Relaxed structures from a DFT study of As on Ge's site next to Sb on Ge's site in Ge (Fd-3m)

They can include metastable forms and reference structures, such as a clean host or a free molecule. Learned potentials proposed many of the starting structures, and made any amorphous part.

A periodic cell (AsGe254Sb, charge +2), relaxed in HSE06:
256
Lattice="-11.372 11.372 11.372 11.372 -11.372 11.372 11.372 11.372 -11.372" pbc="T T T"
Ge 12.793 7.108 -7.11
Ge 9.959 9.947 -7.104
Ge 7.142 12.811 -7.059
Ge 8.531 5.681 -5.682
Ge 5.696 8.513 -5.67
Ge 11.377 8.525 -5.682
Ge 8.552 11.36 -5.661
Ge 5.685 14.215 -5.66
Ge 7.104 4.264 -4.265
Ge 12.789 4.275 -4.27
Ge 4.261 7.1 -4.256
Ge 9.948 7.109 -4.266
Ge 7.108 9.948 -4.254
Ge 4.263 12.793 -4.245
Ge 2.847 2.844 -2.844
Ge 5.687 5.682 -2.839
Ge 11.367 5.686 -2.843
Ge 2.845 8.529 -2.84
Ge 8.531 8.526 -2.837
Ge 5.689 11.369 -2.833
Ge 2.839 14.219 -2.833
Ge 15.593 4.323 -1.479
Ge 7.102 1.422 -1.423
Ge 4.265 4.263 -1.42
Ge 9.938 4.271 -1.427
Ge 1.424 7.109 -1.419
Ge 7.104 7.108 -1.421
Ge 12.789 7.114 -1.432
Ge 4.263 9.949 -1.417
Ge 9.952 9.951 -1.421
Ge 1.42 12.793 -1.417
Ge 7.109 12.794 -1.417
Ge 4.264 15.638 -1.417
Ge 1.421 18.481 -1.421
As 17.14 2.926 -0.082
Ge 2.846 0.001 0.002
Ge 19.924 -0.006 0.021
Ge 0.016 2.845 -0.002
Ge 5.684 2.842 0.001
Ge 11.345 2.843 0.001
Ge 2.847 5.687 -0.001
Ge 8.522 5.688 0.002
Ge 14.208 5.71 0.021
Ge 0.002 8.532 -0.003
Ge 5.685 8.529 0.002
Ge 11.372 8.531 0.004
Ge 2.842 11.371 0.001
Ge 8.53 11.371 0.002
Ge -0.001 14.215 0.002
Ge 5.684 14.214 0.001
Ge 2.841 17.06 0.002
Ge 0.001 19.901 0.004
Ge 7.103 -1.423 1.423
Ge -1.394 1.42 1.423
Ge 4.265 1.421 1.423
Ge 9.931 1.421 1.423
Sb 15.614 1.4 1.443
Ge 1.429 4.267 1.424
Ge 7.102 4.266 1.422
Ge 12.745 4.3 1.405
Ge -1.414 7.116 1.43
Ge 4.265 7.108 1.422
Ge 9.936 7.119 1.419
Ge 1.421 9.951 1.423
Ge 7.104 9.953 1.42
Ge -1.422 12.795 1.422
Ge 4.263 12.793 1.42
Ge 1.423 15.634 1.42
Ge 7.105 15.635 1.421
Ge -1.41 18.466 1.419
Ge 2.845 -2.844 2.844
Ge 5.685 -0.001 2.844
Ge 11.352 0.002 2.842
Ge -2.82 2.822 2.85
Ge 2.846 2.841 2.843
Ge 8.519 2.847 2.846
Ge 0.006 5.686 2.841
Ge 5.683 5.688 2.845
Ge 2.842 8.528 2.84
Ge 8.521 8.536 2.845
Ge -0.002 11.372 2.84
Ge 5.683 11.373 2.839
Ge -2.842 14.213 2.845
Ge 2.843 14.213 2.839
Ge 0.007 17.051 2.845
Ge 0.013 -0.007 2.851
Ge 11.346 5.71 2.856
Ge -2.82 19.876 2.855
Ge 17.181 -0.108 2.951
Ge 14.107 2.966 2.951
Ge 12.788 -4.272 4.27
Ge 15.612 -1.453 4.296
Ge 4.263 -1.421 4.264
Ge 9.942 -1.427 4.27
Ge 1.427 1.423 4.267
Ge 7.103 1.421 4.266
Ge 12.762 1.398 4.296
Ge -1.416 4.275 4.269
Ge 4.266 4.262 4.262
Ge 9.94 4.266 4.267
Ge 15.653 4.3 4.313
Ge -4.255 7.114 4.269
Ge 1.424 7.108 4.264
Ge 7.107 7.109 4.265
Ge 12.79 7.117 4.268
Ge 4.265 9.949 4.259
Ge -1.422 9.953 4.264
Ge 9.95 9.951 4.262
Ge 1.419 12.795 4.259
Ge 7.109 12.792 4.256
Ge -1.42 15.636 4.265
Ge 4.262 15.639 4.256
Ge -4.264 18.47 4.267
Ge 5.689 -2.84 5.683
Ge 11.372 -2.842 5.685
Ge 2.846 0 5.688
Ge 8.526 0.003 5.686
Ge 14.216 0.002 5.706
Ge 0.001 2.839 5.686
Ge 5.684 2.843 5.686
Ge 11.355 2.854 5.702
Ge -2.844 5.686 5.69
Ge 2.841 5.679 5.679
Ge 8.523 5.689 5.69
Ge 14.202 5.71 5.711
Ge -0.005 8.525 5.681
Ge 5.681 8.529 5.684
Ge 11.367 8.535 5.69
Ge -2.851 11.37 5.679
Ge 2.835 11.365 5.673
Ge 8.529 11.375 5.68
Ge -5.687 14.214 5.687
Ge 0 14.211 5.684
Ge 5.688 14.217 5.67
Ge 2.845 17.058 5.68
Ge 4.256 -4.256 7.1
Ge 9.951 -4.263 7.107
Ge 1.421 -1.419 7.107
Ge 7.105 -1.418 7.107
Ge 12.788 -1.427 7.115
Ge -1.41 1.425 7.121
Ge 4.264 1.423 7.107
Ge 9.942 1.418 7.116
Ge -4.259 4.271 7.12
Ge 1.421 4.264 7.106
Ge 7.106 4.262 7.107
Ge 12.791 4.266 7.118
Ge -7.105 7.119 7.121
Ge -1.421 7.109 7.109
Ge 4.267 7.094 7.096
Ge 9.951 7.106 7.106
Ge 1.418 9.948 7.099
Ge 7.117 9.947 7.102
Ge -4.265 9.951 7.106
Ge -7.107 12.794 7.107
Ge -1.436 12.797 7.096
Ge 4.263 12.792 7.08
Ge 8.552 -8.499 8.505
Ge 5.715 -5.662 8.505
Ge 11.382 -5.678 8.522
Ge 2.845 -2.836 8.529
Ge 8.536 -2.832 8.522
Ge 0.007 -0.002 8.537
Ge 5.686 0.004 8.528
Ge 11.372 0.003 8.532
Ge -2.842 2.841 8.535
Ge 2.841 2.841 8.527
Ge 8.525 2.845 8.533
Ge -5.689 5.688 8.536
Ge -0.004 5.68 8.526
Ge 5.683 5.68 8.527
Ge 11.368 5.689 8.535
Ge -8.531 8.536 8.537
Ge -2.849 8.526 8.526
Ge 2.83 8.504 8.505
Ge 8.528 8.525 8.529
Ge -5.689 11.371 8.527
Ge -0.026 11.36 8.505
Ge 5.664 11.365 8.506
Ge -2.85 14.213 8.527
Ge 2.836 14.194 8.506
Ge 9.972 -7.105 9.948
Ge 7.109 -4.242 9.948
Ge 4.262 -1.413 9.949
Ge 4.264 4.26 9.949
Ge 1.419 7.098 9.949
Ge 7.113 7.096 9.945
Ge -1.432 9.948 9.949
Ge 4.281 9.903 9.916
Ge 9.956 9.947 9.94
Ge -9.943 12.792 9.949
Ge 1.373 12.811 9.916
Ge 7.165 12.75 9.893
Ge 9.951 -1.418 9.953
Ge 1.423 1.424 9.953
Ge 7.105 1.422 9.952
Ge -1.422 4.264 9.954
Ge 9.95 4.262 9.951
Ge -4.266 7.108 9.954
Ge -7.106 9.953 9.953
Ge 2.734 11.264 11.249
Ge 8.552 -5.662 11.343
Ge 5.688 -2.827 11.37
Ge 2.843 0.004 11.374
Ge 8.529 0.004 11.371
Ge -0.001 2.842 11.372
Ge 5.684 2.842 11.373
Ge -2.847 5.682 11.371
Ge 2.839 5.677 11.369
Ge 8.53 5.68 11.374
Ge -5.688 8.529 11.372
Ge -0.017 8.513 11.362
Ge 5.685 8.503 11.373
Ge -2.853 11.369 11.369
Ge 7.165 -7.049 12.837
Ge 4.263 -4.237 12.795
Ge 1.419 -1.415 12.793
Ge 7.109 -1.413 12.796
Ge -1.422 1.422 12.793
Ge 4.263 1.423 12.795
Ge 1.42 4.26 12.795
Ge 7.109 4.26 12.794
Ge -7.108 7.108 12.793
Ge -1.43 7.1 12.797
Ge 4.263 7.089 12.795
Ge -9.945 9.949 12.793
Ge 1.39 9.919 12.817
Ge 7.142 9.903 12.777
Ge 5.664 -5.662 14.222
Ge 2.835 -2.829 14.223
Ge 8.529 -2.836 14.213
Ge -0.002 0.003 14.216
Ge 5.683 0.004 14.215
Ge -2.843 2.844 14.211
Ge 2.842 2.842 14.216
Ge -5.686 5.687 14.211
Ge 0 5.683 14.212
Ge 5.689 5.677 14.218
Ge -2.847 8.529 14.212
Ge 2.844 8.51 14.214
Ge 4.265 -1.415 15.639
Ge 1.421 1.42 15.636
Ge 7.104 1.424 15.634
Ge -1.421 4.262 15.633
Ge 4.263 4.26 15.638
Ge -4.268 7.109 15.633
Ge -2.836 5.694 17.048
Ge 5.681 -2.841 17.058
Ge 2.842 0.003 17.06
Ge 0.002 2.847 17.055
Ge 2.845 5.683 17.058
Ge 1.424 -1.421 18.479
Ge -1.414 1.413 18.472
Ge -4.263 4.267 18.458
Ge 1.425 4.262 18.479
Ge 0.006 0.003 19.901

A periodic cell (AsGe254Sb), relaxed in HSE06:
256
Lattice="-11.372 11.372 11.372 11.372 -11.372 11.372 11.372 11.372 -11.372" pbc="T T T"
Ge 9.91 12.728 -9.885
Ge 8.528 8.525 -8.521
Ge 11.354 11.315 -8.472
Ge 12.792 7.103 -7.105
Ge 9.946 9.899 -7.056
Ge 7.114 12.792 -7.114
Ge 8.528 5.684 -5.685
Ge 5.687 8.529 -5.686
Ge 11.374 8.496 -5.652
Ge 8.528 11.365 -5.682
Ge 5.691 14.212 -5.688
Ge 7.107 4.263 -4.264
Ge 12.791 4.263 -4.264
Ge 4.265 7.109 -4.265
Ge 15.626 7.114 -4.271
Ge 12.792 9.948 -4.26
Ge 7.103 9.952 -4.26
Ge 4.266 12.793 -4.265
Ge 9.948 12.791 -4.265
Ge 9.947 7.087 -4.243
Ge 17.041 5.693 -2.85
Ge 8.528 2.842 -2.842
Ge 5.687 5.687 -2.844
Ge 11.371 5.673 -2.83
Ge 2.848 8.54 -2.85
Ge 8.527 8.528 -2.841
Ge 5.684 11.372 -2.839
Ge 11.37 11.371 -2.842
Ge 2.844 14.216 -2.844
Ge 12.792 1.421 -1.423
Ge 4.275 4.262 -1.419
Ge 9.949 4.257 -1.414
Ge 15.63 4.267 -1.423
Ge 7.107 7.107 -1.42
Ge 12.791 7.107 -1.419
Ge 4.266 9.951 -1.418
Ge 9.949 9.95 -1.421
Ge 1.422 12.794 -1.423
Ge 7.108 12.794 -1.421
Ge 4.265 15.636 -1.422
Ge 1.423 18.48 -1.423
Ge 8.529 -0.001 -0.001
Ge 14.215 0.002 -0.001
Ge 5.689 2.835 0.009
Ge 11.372 2.84 0.003
Ge 17.054 2.847 -0.003
Ge 2.838 5.695 -0.029
Ge 8.528 5.685 0.002
Ge 14.212 5.688 0.002
Ge 5.684 8.524 0.003
Ge 11.371 8.53 0.001
Ge 2.841 11.372 -0.001
Ge 8.527 11.371 0
Ge 0.003 14.215 0.003
Ge 5.685 14.214 -0.001
Ge 2.843 17.058 -0.001
Ge 0.008 19.898 0.009
As 0.736 2.106 0.737
Ge 1.426 -1.419 1.427
Ge 12.793 -1.419 1.419
Ge 18.486 -1.415 1.424
Ge 4.262 1.416 1.427
Ge 9.948 1.423 1.421
Ge 15.635 1.423 1.42
Ge 7.107 4.266 1.424
Ge 12.792 4.266 1.423
Ge 4.258 7.1 1.424
Ge 9.95 7.107 1.421
Ge 7.106 9.949 1.422
Ge 1.419 9.951 1.42
Ge -1.423 12.794 1.423
Ge 4.262 12.793 1.419
Ge 9.949 12.793 1.421
Ge 1.42 15.638 1.42
Ge -1.424 18.48 1.424
Ge 1.487 4.304 1.486
Ge 8.532 -2.841 2.84
Ge 14.216 -2.839 2.839
Ge 5.691 0 2.843
Ge 11.372 0.005 2.838
Ge 17.059 0.003 2.84
Ge 8.529 2.845 2.844
Ge 14.215 2.844 2.842
Ge -0.029 5.695 2.838
Ge 11.371 5.688 2.845
Ge 17.047 5.693 2.848
Ge -2.85 8.539 2.848
Ge 2.84 8.528 2.84
Ge 8.532 8.531 2.843
Ge -0.002 11.371 2.842
Ge 5.681 11.37 2.84
Ge -2.845 14.215 2.845
Ge 2.837 14.215 2.838
Ge 8.527 14.214 2.841
Ge -0.002 17.058 2.844
Ge 5.684 17.055 2.84
Ge 2.842 19.896 2.843
Ge 2.9 2.86 2.901
Ge 5.69 5.686 2.851
Ge 12.794 -4.259 4.259
Ge 4.262 -1.419 4.263
Ge 9.951 -1.413 4.256
Ge 15.638 -1.42 4.264
Ge 1.426 1.416 4.262
Ge 7.111 1.423 4.267
Ge 12.793 1.424 4.262
Ge -1.419 4.262 4.275
Ge 4.315 4.268 4.316
Ge 9.951 4.265 4.265
Ge 15.635 4.261 4.266
Ge -4.266 7.109 4.265
Ge 1.423 7.101 4.258
Ge 7.111 7.112 4.263
Ge 12.794 7.109 4.266
Ge 4.263 9.948 4.264
Ge 9.954 9.949 4.264
Ge -1.418 9.951 4.266
Ge -4.266 12.793 4.266
Ge 1.419 12.793 4.262
Ge 7.102 12.793 4.259
Ge -1.423 15.636 4.265
Ge 4.255 15.635 4.256
Ge 5.682 -2.839 5.683
Ge 11.373 -2.828 5.671
Ge 2.842 0 5.692
Ge 8.532 0.003 5.684
Ge 14.216 0.004 5.682
Ge 0.008 2.835 5.689
Ge 5.719 2.841 5.719
Ge 11.373 2.844 5.686
Ge -2.844 5.687 5.687
Ge 2.85 5.686 5.69
Ge 8.53 5.687 5.687
Ge 14.214 5.682 5.685
Ge -5.687 8.529 5.688
Ge 0.003 8.524 5.684
Ge 5.685 8.528 5.686
Ge 11.375 8.531 5.692
Ge -2.84 11.372 5.685
Ge 2.839 11.37 5.682
Ge 8.522 11.367 5.676
Ge -5.688 14.212 5.692
Ge -0.001 14.214 5.686
Ge 5.67 14.213 5.671
Ge 2.839 17.055 5.684
Ge 12.786 -7.087 7.091
Ge 9.929 -4.233 7.076
Ge 7.101 -1.411 7.101
Ge 12.794 -1.416 7.102
Ge 4.267 1.423 7.112
Ge 9.952 1.424 7.108
Ge -4.264 4.263 7.107
Ge 1.423 4.266 7.107
Ge 7.128 4.267 7.128
Ge 12.793 4.265 7.108
Ge -1.42 7.107 7.107
Ge 4.263 7.112 7.112
Ge 9.952 7.108 7.108
Ge 15.635 7.104 7.103
Ge 1.422 9.949 7.107
Ge 7.106 9.95 7.107
Ge -4.261 9.952 7.103
Ge -7.114 12.792 7.115
Ge -1.422 12.794 7.108
Ge 4.258 12.793 7.102
Ge 9.93 12.8 7.091
Ge 7.075 15.657 7.076
Ge 14.21 -8.5 8.52
Ge 11.366 -5.63 8.474
Ge 2.839 -2.841 8.533
Ge 8.521 -2.826 8.522
Ge 5.684 0.003 8.532
Ge 11.373 0.003 8.527
Ge -2.842 2.842 8.529
Ge 2.843 2.845 8.53
Ge 8.542 2.844 8.542
Ge -5.686 5.684 8.528
Ge 0.001 5.685 8.529
Ge 5.686 5.687 8.531
Ge 11.373 5.687 8.53
Ge -8.522 8.525 8.529
Ge -2.842 8.528 8.528
Ge 2.842 8.53 8.533
Ge 8.528 8.528 8.528
Ge -5.682 11.365 8.529
Ge -0.001 11.371 8.528
Ge 5.675 11.367 8.522
Ge 11.343 11.377 8.52
Ge 2.84 14.213 8.527
Ge 8.473 14.22 8.474
Ge 7.076 -4.233 9.93
Ge 12.786 -4.248 9.93
Ge 9.948 -1.415 9.948
Ge 1.42 1.423 9.949
Ge -1.414 4.257 9.949
Ge -4.244 7.087 9.948
Ge -7.057 9.899 9.947
Ge -1.421 9.95 9.95
Ge -9.885 12.729 9.911
Ge -4.265 12.791 9.949
Ge 7.09 12.8 9.93
Ge 4.255 -1.413 9.952
Ge 7.108 1.424 9.953
Ge 4.265 4.265 9.951
Ge 9.958 4.266 9.958
Ge 1.421 7.107 9.951
Ge 7.108 7.108 9.952
Ge 4.263 9.949 9.954
Ge 9.953 9.94 9.953
Sb 10.109 -7.267 10.11
Ge 8.519 11.377 11.343
Ge 8.473 -5.63 11.367
Ge 5.671 -2.828 11.374
Ge 11.368 -2.839 11.368
Ge 2.837 0.005 11.372
Ge 8.527 0.003 11.374
Ge 0.003 2.84 11.373
Ge 5.685 2.844 11.373
Ge -2.83 5.673 11.372
Ge 2.844 5.688 11.372
Ge 8.53 5.687 11.374
Ge -5.653 8.496 11.375
Ge 0.001 8.53 11.371
Ge 5.691 8.531 11.375
Ge -8.472 11.315 11.355
Ge 7.091 -7.087 12.787
Ge 4.258 -4.259 12.795
Ge 9.93 -4.248 12.787
Ge 1.419 -1.419 12.794
Ge 7.102 -1.416 12.794
Ge 4.261 1.424 12.794
Ge -4.264 4.263 12.792
Ge 1.422 4.266 12.793
Ge 7.108 4.264 12.793
Ge -7.105 7.103 12.793
Ge -1.42 7.107 12.792
Ge 4.266 7.109 12.794
Ge -4.261 9.948 12.793
Ge 8.519 -8.5 14.21
Ge 2.839 -2.839 14.217
Ge -0.002 0.002 14.216
Ge 5.681 0.004 14.217
Ge 2.841 2.844 14.216
Ge 0.001 5.688 14.213
Ge 5.684 5.682 14.215
Ge 4.263 -1.42 15.639
Ge 1.419 1.423 15.636
Ge -1.424 4.267 15.631
Ge 4.266 4.261 15.636
Ge -4.271 7.114 15.627
Ge 7.103 7.103 15.635
Ge -2.851 5.693 17.041
Ge 2.848 5.693 17.048
Ge 2.84 0.003 17.059
Ge -0.004 2.847 17.054
Ge 1.423 -1.415 18.487

A periodic cell (AsGe254Sb, charge +2), relaxed in r2SCAN:
256
Lattice="-11.352 11.352 11.352 11.352 -11.352 11.352 11.352 11.352 -11.352" pbc="T T T"
Ge 12.771 7.096 -7.098
Ge 9.942 9.93 -7.092
Ge 7.131 12.788 -7.046
Ge 8.517 5.67 -5.672
Ge 5.686 8.497 -5.659
Ge 11.358 8.51 -5.672
Ge 5.675 14.19 -5.65
Ge 8.538 11.34 -5.65
Ge 7.092 4.256 -4.257
Ge 12.766 4.268 -4.264
Ge 9.931 7.097 -4.258
Ge 4.253 7.087 -4.248
Ge 7.096 9.931 -4.247
Ge 4.256 12.77 -4.238
Ge 2.842 2.839 -2.839
Ge 5.677 5.672 -2.834
Ge 11.347 5.676 -2.838
Ge 2.841 8.514 -2.835
Ge 8.517 8.511 -2.832
Ge 5.679 11.349 -2.828
Ge 2.834 14.194 -2.828
Ge 15.563 4.319 -1.481
Ge 7.09 1.419 -1.421
Ge 4.257 4.255 -1.417
Ge 9.921 4.263 -1.425
Ge 1.422 7.096 -1.417
Ge 7.092 7.096 -1.418
Ge 12.766 7.102 -1.43
Ge 4.256 9.932 -1.415
Ge 9.934 9.934 -1.419
Ge 1.417 12.77 -1.415
Ge 7.096 12.771 -1.414
Ge 4.257 15.611 -1.414
Ge 1.419 18.449 -1.419
As 17.115 2.926 -0.087
Ge 2.842 0.001 0.002
Ge 19.89 -0.007 0.02
Ge 0.016 2.84 -0.002
Ge 5.674 2.837 0.001
Ge 11.326 2.838 0
Ge 2.842 5.677 -0.001
Ge 8.507 5.678 0.002
Ge 14.182 5.7 0.02
Ge 0.003 8.518 -0.004
Ge 5.675 8.514 0.001
Ge 11.352 8.517 0.004
Ge 2.837 11.352 0.001
Ge 8.515 11.351 0.002
Ge -0.001 14.19 0.001
Ge 5.674 14.189 0.001
Ge 2.836 17.03 0.002
Ge 0.002 19.866 0.004
Ge 7.09 -1.42 1.42
Ge -1.392 1.418 1.42
Ge 4.258 1.418 1.42
Ge 9.914 1.418 1.42
Sb 15.584 1.394 1.444
Ge 1.427 4.259 1.421
Ge 7.09 4.259 1.419
Ge 12.721 4.293 1.403
Ge -1.41 7.105 1.427
Ge 4.258 7.095 1.419
Ge 9.919 7.108 1.416
Ge 1.419 9.934 1.42
Ge 7.092 9.936 1.417
Ge -1.419 12.772 1.419
Ge 4.256 12.77 1.418
Ge 1.421 15.606 1.417
Ge 7.093 15.607 1.418
Ge -1.407 18.433 1.416
Ge 2.841 -2.839 2.838
Ge 0.013 -0.007 2.846
Ge 5.675 0 2.839
Ge 11.332 0.002 2.837
Ge -2.814 2.818 2.845
Ge 2.842 2.836 2.837
Ge 8.504 2.842 2.841
Ge 0.006 5.677 2.836
Ge 5.674 5.678 2.839
Ge -2.838 8.521 2.836
Ge 2.837 8.513 2.835
Ge 8.506 8.522 2.84
Ge -0.002 11.352 2.835
Ge 5.673 11.353 2.834
Ge -2.837 14.188 2.839
Ge 2.838 14.188 2.834
Ge 0.007 17.02 2.84
Ge 17.153 -0.111 2.949
Ge 14.079 2.964 2.949
Ge 11.325 5.701 2.85
Ge -2.813 19.84 2.85
Ge 7.097 12.769 4.248
Ge 4.255 15.611 4.248
Ge 12.765 -4.264 4.262
Ge 15.586 -1.451 4.29
Ge 4.255 -1.418 4.256
Ge 9.925 -1.424 4.262
Ge 1.425 1.42 4.259
Ge 7.09 1.418 4.258
Ge 12.738 1.396 4.29
Ge -1.413 4.268 4.262
Ge 4.258 4.254 4.254
Ge 9.922 4.259 4.259
Ge 15.625 4.293 4.306
Ge -4.247 7.102 4.262
Ge 1.422 7.096 4.257
Ge 7.094 7.097 4.257
Ge 12.767 7.104 4.26
Ge -1.419 9.936 4.257
Ge 4.258 9.931 4.251
Ge 9.933 9.934 4.254
Ge 1.417 12.772 4.251
Ge -1.418 15.609 4.257
Ge -4.256 18.437 4.259
Ge 5.679 -2.834 5.672
Ge 11.352 -2.837 5.675
Ge 2.841 0 5.678
Ge 8.511 0.003 5.676
Ge 14.191 0.002 5.696
Ge 0.002 2.834 5.676
Ge 5.674 2.838 5.676
Ge 11.334 2.849 5.693
Ge -2.838 5.676 5.68
Ge 2.836 5.668 5.668
Ge 8.508 5.679 5.68
Ge 14.177 5.701 5.702
Ge -0.004 8.51 5.67
Ge 5.671 8.514 5.674
Ge 11.347 8.52 5.68
Ge 2.83 11.345 5.663
Ge -2.846 11.351 5.668
Ge 8.514 11.354 5.669
Ge -5.677 14.189 5.676
Ge 0 14.186 5.674
Ge 5.678 14.192 5.66
Ge 2.84 17.029 5.669
Ge 9.933 -4.256 7.094
Ge 4.248 -4.247 7.086
Ge 1.419 -1.416 7.094
Ge 7.092 -1.415 7.094
Ge 12.765 -1.424 7.103
Ge -1.407 1.422 7.109
Ge 4.257 1.42 7.095
Ge 9.924 1.416 7.104
Ge -4.252 4.263 7.107
Ge 1.419 4.257 7.093
Ge 7.094 4.254 7.095
Ge 12.768 4.259 7.105
Ge -7.092 7.108 7.109
Ge -1.418 7.097 7.097
Ge 4.26 7.081 7.083
Ge 9.934 7.093 7.094
Ge -4.258 9.934 7.093
Ge 1.415 9.93 7.086
Ge 7.105 9.928 7.088
Ge -7.094 12.771 7.095
Ge -1.433 12.774 7.083
Ge 4.255 12.77 7.067
Ge 8.539 -8.485 8.488
Ge 5.705 -5.65 8.488
Ge 11.362 -5.668 8.507
Ge 2.84 -2.831 8.514
Ge 8.521 -2.827 8.507
Ge 0.007 -0.001 8.522
Ge 5.676 0.004 8.513
Ge 11.352 0.003 8.517
Ge -2.836 2.836 8.52
Ge 2.836 2.836 8.512
Ge 8.509 2.84 8.518
Ge -5.679 5.678 8.52
Ge -0.004 5.67 8.511
Ge 5.673 5.67 8.512
Ge 11.348 5.679 8.52
Ge -8.516 8.522 8.522
Ge -2.844 8.511 8.511
Ge 2.825 8.488 8.489
Ge 8.514 8.51 8.514
Ge -0.027 11.34 8.489
Ge 5.655 11.345 8.49
Ge -5.678 11.351 8.512
Ge -2.845 14.188 8.512
Ge 2.83 14.17 8.49
Ge 9.955 -7.092 9.93
Ge 7.097 -4.235 9.93
Ge 4.255 -1.41 9.931
Ge 9.934 -1.415 9.935
Ge 1.421 1.421 9.936
Ge 7.093 1.42 9.935
Ge -1.419 4.256 9.936
Ge 4.257 4.253 9.931
Ge 9.933 4.254 9.934
Ge -4.258 7.096 9.936
Ge 1.416 7.085 9.931
Ge 7.1 7.083 9.927
Ge -7.093 9.936 9.936
Ge -1.43 9.931 9.931
Ge 4.273 9.884 9.897
Ge 9.939 9.928 9.922
Ge 7.156 12.726 9.871
Ge -9.925 12.769 9.931
Ge 1.37 12.788 9.897
Ge 2.727 11.241 11.226
Ge 8.539 -5.65 11.323
Ge 5.678 -2.822 11.35
Ge 2.834 5.667 11.349
Ge -0.018 8.497 11.341
Ge -2.848 11.349 11.349
Ge 2.838 0.004 11.354
Ge 8.514 0.004 11.351
Ge -0.001 2.837 11.352
Ge 5.674 2.837 11.353
Ge -2.843 5.672 11.35
Ge 8.516 5.67 11.354
Ge -5.678 8.514 11.352
Ge 5.675 8.488 11.352
Ge 7.156 -7.033 12.816
Ge 4.255 -4.229 12.772
Ge 1.417 -1.413 12.77
Ge 7.097 -1.41 12.773
Ge -1.419 1.419 12.77
Ge 4.256 1.421 12.772
Ge 1.417 4.253 12.772
Ge 7.096 4.253 12.771
Ge -7.095 7.095 12.77
Ge -1.428 7.087 12.774
Ge 4.256 7.076 12.772
Ge -9.927 9.931 12.77
Ge 1.386 9.9 12.794
Ge 7.131 9.884 12.755
Ge 5.655 -5.652 14.197
Ge 2.83 -2.824 14.198
Ge -0.002 0.003 14.19
Ge 5.673 0.004 14.189
Ge -2.837 2.839 14.186
Ge 2.837 2.838 14.191
Ge -5.676 5.677 14.186
Ge 0 5.673 14.187
Ge 5.679 5.667 14.193
Ge -2.841 8.514 14.187
Ge 2.839 8.494 14.189
Ge 4.258 -1.413 15.611
Ge 1.419 1.418 15.608
Ge 7.092 1.421 15.606
Ge -1.418 4.255 15.605
Ge 4.256 4.253 15.61
Ge -4.26 7.096 15.605
Ge 5.671 -2.835 17.028
Ge 2.837 0.003 17.03
Ge 0.003 2.842 17.024
Ge -2.831 5.684 17.017
Ge 2.841 5.673 17.028
Ge 1.422 -1.418 18.446
Ge -1.41 1.411 18.438
Ge -4.255 4.26 18.425
Ge 1.422 4.255 18.446
Ge 0.006 0.002 19.866
